Computed values

[BLYP] cubic Al4SbAs3 (space group P-43m): calculated VBM–CBM gap = 0.80 eV
[HSE06@PBE] monoclinic InGa2AlAs4 (space group Cm): calculated VBM–CBM gap = 1.08 eV
[WC] cubic ZnO (space group F-43m): calculated VBM–CBM gap = 0.60 eV [expt.: band gap 3.27 eV (zinc blende)]
[hybrid DFT (HSE06)] orthorhombic Pb2HfTiO6 (space group Pmm2): calculated VBM–CBM gap = 3.66 eV